First-principles data

DFT (r2SCAN) gives a neutral Ti vacancy (next to 10 Si, 2 Ti and 2 W) in Ti3WGeSi7 (P2) (36-atom cell) a density of states within about 0.4 eV of the Fermi level of 0.325 states/eV per atom.
hybrid DFT (HSE06) gives iodine replacing bromine (IBr) in Cs2SnBr2Cl4 (I4/mmm, no. 139) (on 1 of 8 sublattice sites) (remark: doubtful: it includes the strain energy of another functional's geometry) a substitution energy of 0.55 eV.
DFT (LDA) gives sulfur replacing iodine (SI) in TlBr2I (P6_3/mmc, no. 194) (on 1 of 8 sublattice sites) a net spin moment of the cell of 1 μB and a largest spin moment on one atom of 0.484 μB.
DFT-PBEsol gives the Pd-Bi compound Pd3Bi (Pmma, no. 51) a density of states within about 0.4 eV of the Fermi level of 0.530 states/eV per atom.